amorphous phase of InGaZnO4, reaction Zn-O + H2S → Zn-SH + H-O of one molecule with one Zn-O bond, at one 1.97 Å bond picked for a low transition state and for a low product, with the attacked Zn bonded to 4 O, and the leaving O to 2 Zn and 2 In at angles of 84°, 113° and 166° to the bond, at the transition state
functional: r²SCAN+rVV10
remark: a learned potential made the glass; other bonds change too; the attacked bond doesn't fully break
QTAIM charge of the attacked Zn center: 1.29 e
partial charge (Bader) on the leaving O: -1.26 e
Bader effective charge of the S atom originating from the molecule: -0.30 e
Bader charge of the transferred hydrogen: 0.30 e

aqueous hydrolysis of the B-N bond in the boron nitride cluster model B(OH)2-NHBH2, +3 explicit H2O, pure H2O, associative, not the lowest path found
functional: LC-ωPBE-D3(BJ)/SMD//B3LYP-D4
remark: this method missed its lab check; a structure keeps a stray imaginary mode
Gibbs free energy of activation ΔG‡ at 25 °C for the greatest climb from the reactants or any previously reached minimum: 100.2 kJ mol⁻¹

V_In close to the interface of Al2O3 and In-terminated InP(001), site 0.2 Å inside InP from interface 1, where the upper (001) face of InP, terminated by cations, meets Al2O3, with 3 O and 2 P nearest neighbours
functional: HSE06
remark: one site in one model
net spin polarization N↑ − N↓ in charge state +3: 0.00 Bohr magnetons
shortest distance between neighbouring atoms across the vacancy, O-P, charge state +3: 1.50 Å

SiH2I2 + (CH3)2NNH2 → SiHI2NHN(CH3)2 + H2 (gas-phase protonolysis)
functional: PBE0-D3(BJ)//ωB97X-D3(BJ)
H(products) − H(reactants) at 298 K: -59.1 kJ mol⁻¹

reaction Si2H6* → SiH3SiH2* + H* on Si-terminated MnP-type RhSi(011) (axes b < a < c) precovered with 4.4 CH2CHCH2 per nm², lateral cell area: 1.58 nm²
functional: RPBE//rev-vdW-DF2
remark: not checked against measurements; an adsorbed state may be short-lived; the layer rearranges into a higher form than its reference, and a lower one may exist
ΔEr (each adsorbed species calculated separately): -0.10 eV

reaction Co(tmeda)Cl2* → Co(CH3N(CH2)CH2CH2N(CH3)CH3)Cl2* + H* on Si-terminated CoSi2(111) precovered with 6.1 I per nm², 1.49 nm² cell, tmeda: tetramethylethylenediamine
functional: RPBE//rev-vdW-DF2
remark: the layer rearranges into a higher form than its reference, and a lower one may exist; the search may have missed a lower arrangement of the layer; the barrier may be too low, as DFT didn't follow the whole path
ETS relative to the gas-phase reactant: 3.50 eV

m-hafnia, Ti_Hf-Ba_Hf pair, charge -2, atom: Ba with 8 O at 2.38 to 3.26 Å, part of the defect
functional: PBEsol ΔSCF on r²SCAN geometries
remark: such values missed their lab check, which had only other elements
Ba 3d core-level binding energy shift relative to substitutional Ba on the Hf site in charge state -2: 0.39 eV

NH3 adsorbed on Mo(110) precovered with 6.2 I per nm², 1.12 nm² cell
functional: rev-vdW-DF2
remark: this method missed its lab check on clean surfaces
surface binding energy of the adsorbate, Eb (negative if bound): -0.88 eV
adsorption energy penalty vs. the clean surface (positive = weaker binding): 0.23 eV

amorphous indium zinc oxide with an atomic In:Zn ratio of 1:5, O atom (bonded to 4 Zn at 1.95 to 2.08 Å), undefected host, quenched structure no. 3
functional: r²SCAN with semicore states
remark: such values missed their lab check; a learned potential made the glass
¹⁷O quadrupolar coupling constant C_Q: 2.55 MHz

amorphous gallium zinc oxide with an atomic Ga:Zn ratio of 1:5, O atom (bonded to 2 Ga and 1 Zn; 3.52 Å from the defect) at an O vacancy holding one H (charge +1; as H on metal; the missing O was bonded to 1 Ga and 3 Zn; nearest metals Ga at 1.8 Å, Zn at 2.1 Å, Zn at 2.6 Å, Zn at 2.8 Å and Ga at 3.2 Å)
functional: HSE06 on r²SCAN geometries
remark: such values missed their lab check; a learned potential made the glass
¹⁷O quadrupolar coupling constant C_Q: 5.75 MHz

surface reaction CH2CH* → CH2C* + H* over θ-CuAl2(101) (Al/Cu termination)
functional: RPBE//rev-vdW-DF2
remark: not checked against measurements; the surface itself rearranges
ΔEr (each adsorbed species calculated separately): 0.57 eV

interstitial H near the interface of SiO2 on the polar faces of 4H-SiC (model 3), 0.1 Å into the amorphous SiO2 from interface 2, the C face, (000-1), of 4H-SiC against SiO2, bonded to 1 C at charge +1, bonded to 1 Si at charge -1
functional: HISS
remark: one site in one model; shallow levels aren't counted; its depth differs with its charge
stable charge state at the VBM of 4H-SiC: 1 e
lowest-formation-energy charge state at the 4H-SiC conduction band minimum: -1 e

niobium trialuminide (NbAl3) [I4/mmm], D022 structure, uniaxial tension along [100] at a constant hydrostatic tension of 2 GPa, all other stress components relaxed, stress and strain measured from the hydrostatic state
functional: r2SCAN
remark: past the first instability in r2SCAN
Cauchy stress at 15% tensile strain: 23.7 GPa
Cauchy stress at 15.7% tensile strain: 23.8 GPa
Cauchy stress at 16.2% tensile strain: 23.7 GPa
Cauchy stress at 16.9% tensile strain: 23.1 GPa
Cauchy stress at 17.5% tensile strain: 21.0 GPa

gas-phase dissociative ionization e⁻ + Y(SMe)3 → Y(SMe)2⁺ + SMe + 2 e⁻
functional: CCSD(T)//ωB97X-D3(BJ)
remark: not checked against measurements
thermodynamic threshold energy at 0 K: 9.70 eV

Ti_Ni substitution at the Σ3 (111)[1-10] STGB in CsCl-type NiAl, 7.04 solute atoms/nm²
functional: PBEsol + Landauer transport
remark: the same calculation in r2SCAN missed its lab check on pure metals' clean boundaries; the solute changed the boundary's structure; may not be converged
added area-specific resistance vs. the undoped boundary: 2.47 fΩ m²
Sharvin-corrected specific resistance: 3.15 fΩ m²
electron reflection coefficient R (mean): 77.3 %
ballistic Landauer conductance per unit area: 0.2454 ×10¹⁵ S/m²

amorphous indium gallium oxide with an atomic In:Ga ratio of 1:2, Ga atom (with a share of the trapped electrons; neighbours O at 1.89, 1.91 and 2.04 Å; nearest metal In at 2.59 Å; 2.1 Å from the defect) at an O vacancy (charge 0; the missing O was bonded to 3 In and 1 Ga; nearest metals In at 1.7 Å, Ga at 2.1 Å, In at 2.3 Å, In at 2.4 Å and Ga at 3.0 Å)
functional: r2SCAN
remark: not checked against measurements; a learned potential made the glass; with the core hole its sign may differ
initial-state gallium 1s core-electron binding energy minus its mean value in the film without defects: 0.30 eV
defect-induced initial-state shift in the Ga 1s binding energy of the same atom: -0.04 eV